Calculated properties

* amorphous InGaZnO₄, O atom (bonded to 2 In and 1 Ga; 3.97 Å from the defect) at interstitial H (charge -1; as H on metal; nearest metals Zn at 1.7 Å, In at 1.8 Å, Zn at 2.8 Å, In at 2.8 Å and Ga at 2.9 Å): r2SCAN (remark: not checked against measurements; a learned potential made the glass; usually not the lowest form at this charge; without the cell's charged background, about 0.2 eV higher per unit of positive charge; with the core hole its sign may differ) initial-state oxygen 1s core-electron binding energy minus its mean value in the film without defects -0.18 eV, initial-state oxygen 1s core-electron binding energy minus that of the same atom without the defect -0.08 eV